compound; space group; system; theory; remark; result
amorphous indium zinc oxide with an atomic In:Zn ratio of 2:1; -; "Zn atom (bonded to 4 O; 2.19 Å from the defect) at an O vacancy holding two H (charge +2; as one H on metal and a hydroxyl; the missing O was bonded to 2 In and 2 Zn; nearest metals Zn at 2.2 Å, In at 2.2 Å, Zn at 2.3 Å, In at 2.6 Å and In at 2.9 Å)"; LAK on r²SCAN geometries; "such values missed their lab check; a learned potential made the glass; includes a lasting rearrangement of the glass"; C_Q (e²qQ/h) of ⁶⁷Zn 22.7 MHz
alpha-molybdenum(IV) telluride; -; Ag substituting for Mo; HSE06; this charge state isn't settled; "minimum Ag–Te interatomic distance in charge state -2 2.65 angstrom; off-centre displacement of the Ag atom at charge -2 0.69 angstrom; minimum Ag–Te interatomic distance in charge state -4 2.64 angstrom; off-centre displacement of the Ag atom at charge -4 0.63 angstrom"
substitutional Zr impurity at a lattice site 1.4 Å beneath the (100) surface of Mo; -; -; rev-vdW-DF2; this method missed its lab check on pure metals; "substitutional energy of Zr at the Mo site (μ_Zr and μ_Mo from the pure solids) -0.03 eV; segregation energy E_seg with respect to the same type of site at a depth of 4.6 Å (negative if this site is favoured) -0.18 eV"
hydrogen-free a-SiOC containing 9 at.% carbon (Si42C10O64 cell); -; reaction Si-C + H2S → Si-SH + H-C of one molecule with one Si-C bond, at one 1.94 Å bond picked for a low transition state, with the attacked Si bonded to 3 O and 1 C, and the leaving C to 4 Si at angles of 106°, 110° and 114° to the bond; r²SCAN+rVV10; "barely checked against measurements; the glass is a bond-switching model; probably about 0.2 eV too low, to judge by coupled cluster on molecules"; "transition-state energy relative to the gas-phase molecule and pristine glass 1.70 eV; Ea (from the molecule's lowest state next to the bond) 2.21 eV"
Ti; P63/mmc; free-standing 0.42 nm diameter [10-10] nanowire, 4 atoms per repeat; RPBE on rescaled r²SCAN geometries; -; "largest atomic moment, m_max 1.10 Bohr magnetons; signed sum of atomic magnetic moments in the 4-atom cell 4.40 Bohr magnetons"
NO adsorbed on hydroxylated bixbyite In2O3(111), with 3.4 bridging OH per nm²; -; coverage 0.56 per nm², intact; r²SCAN+rVV10; -; "E_def(surface) 0.05 eV; E(adsorbate in adsorbed geometry) − E(relaxed free adsorbate) 0.00 eV; interaction energy of the deformed adsorbate and surface -0.47 eV; nonlocal correlation contribution to the adsorption energy (dispersion) -0.13 eV; change in zero-point energy upon adsorption 0.04 eV; highest-frequency harmonic mode of the adsorbate 1869 cm-1"
bare GaN(10-10) surface; -; ordered monolayer of the alcohol C18H38O (R-OH → RO* + H*, R = octadecyl, H* on a surface anion), 4.06 molecules per nm², 2 per cell; BEEF-vdW on rev-vdW-DF2 geometries; not checked against measurements; ΔE_rxn per molecule (vs uncoated surface + gas, negative if favourable) -3.40 eV
hydroxylated monoclinic ZrO2(-111), with 4.5 bridging OH per nm²; -; "surface Zr atom (bonded to 6 O, and to O of the adsorbate; 1.2 Å below the adsorbate-free surface's top heavy atom) beside intact adsorbed Hf(MeCp)2Me(OMe), coverage 0.75 per nm²"; HSE06 ΔSCF on r²SCAN+rVV10 geometries; "its lab check passed, but had no case like this; less sure for a transition metal in a compound"; zirconium 3d5/2 core-electron binding energy shift (ΔCEBE) from the same level in the substrate 0.37 eV
MoHCl3 + H2 → MoH2Cl2 + HCl protolysis transition state in the gas phase; -; triplet path; ωB97X-D3(BJ); -; "r_H–Cl (forming bond) 1.48 angstrom; BO_Mayer(H–Cl) of the forming bond 0.53"
H2O2-mediated oxidation of the Si-Si bond of SiH3-SiH3 (cluster model for Si) in water; -; 2 further explicit waters, etchant at 1 mol/L, multistep oxidation; ωB97M-V/SMD//B3LYP-D4; this method missed its lab check; "effective activation Gibbs energy at 25 °C (maximum rise above the lowest preceding minimum, reactants included) 118.0 kJ/mol; log10 of the reaction rate per bond in 1/s from the Eyring equation at 25 °C with 1 M etchant -7.9; common logarithm of the per-bond second-order rate constant k2 in L mol⁻¹ s⁻¹ (Eyring theory, 25 °C, infinite dilution) -7.9"
Si dangling bond (backed by two Si and one O) with added O near the interface of HfO2 on Si(001); -; 0.6 Å into the Si from interface 2, the lower (001) face of Si against HfO2; HSE06; "one site in one model; the site was built around H, so may be tight; a lower structure may be missing; the passivant also bonds to other atoms; not checked against measurements"; "passivation reaction energy ΔEr (products minus reactants, O2 molecules as the atom reservoir, EF at mid-gap of Si) -4.32 eV; passivation energy E_pass (H2O in, H2 out, negative = exothermic) at midgap Fermi level of Si -1.70 eV"
gas-phase ligand exchange Rh(hfac)(CO)2 + BH3 → RhH(CO)2 + BH2OC(CF3)(CHC(CF3)(O)); -; hfac: hexafluoroacetylacetonate; transition-state theory with Eckart tunneling on r²SCAN-D4//ωB97X-D3(BJ); "not checked against measurements; one step's saddle wasn't found in DFT; overstated, as the saddle lies below the reactants"; "log₁₀ of the second-order rate constant (cm³ molecule⁻¹ s⁻¹) in the infinite-pressure limit at 100 °C -9.5; log₁₀ of the second-order rate constant (cm³ molecule⁻¹ s⁻¹) in the infinite-pressure limit at 200 °C -9.7; log₁₀ of the second-order rate constant (cm³ molecule⁻¹ s⁻¹) in the infinite-pressure limit at 300 °C -10.3; log₁₀ of the second-order rate constant (cm³ molecule⁻¹ s⁻¹) in the infinite-pressure limit at 400 °C -10.7"